With EV93, we obtain for indium substituting for zinc in ZnBeI₄ (I222, orthorhombic) (1 of 8 replaced) a net magnetic moment of the simulation cell (spin only) of 1.086 μB and a maximum local spin moment of 0.313 μB.
Calculations on a neutral vacant zinc site in SnZnMnSe₄ (Imma, orthorhombic) (supercell of 28 atoms) with HISS yield a net magnetic moment of the simulation cell (spin only) of 18 μB and a maximum local spin moment of 4.552 μB.
With r2SCAN+rVV10, we obtain for gallium substituting for nickel (site 2 of 3) in Ni₅Ba₆O₁₅ (R32, rhombohedral) (1 of 5 replaced) a net magnetic moment of the simulation cell (spin only) of 1 μB and a maximum local spin moment of 0.479 μB.
With r2SCAN+rVV10, we obtain for sulfur substituting for oxygen in IrRb₂O₂F₄ (C2/m, monoclinic) (1 of 8 replaced) a net magnetic moment of the simulation cell (spin only) of 4 μB and a maximum local spin moment of 0.456 μB.
With r²SCAN, we obtain for gold substituting for indium in 3R-InAgO₂ (1 of 7 replaced) a net magnetic moment of the simulation cell (spin only) of 2 μB and a maximum local spin moment of 0.842 μB.
Calculations on arsenic substituting for selenium (site 3 of 4) in MoW₃S₂Se₄Te₂ (P3m1, trigonal) (1 of 12 replaced) with HSE06+D3(BJ) (remark: doubtful) yield a net magnetic moment of the simulation cell (spin only) of 0.500 μB and a maximum local spin moment of 0.107 μB.
With r2SCAN+rVV10, we obtain for a neutral Cs vacancy (site 1 of 3) in Cs3KS2 (P-4m2) (24-atom cell) a net magnetic moment of the simulation cell (spin only) of 1 μB and a maximum local spin moment of 0.142 μB.
With r2SCAN50, we obtain for a neutral silver-on-arsenic antisite (site 2 of 2) in AgBa₈As₅ (I-4, tetragonal) (supercell of 28 atoms) a net magnetic moment of the simulation cell (spin only) of 2 μB and a maximum local spin moment of 0.049 μB.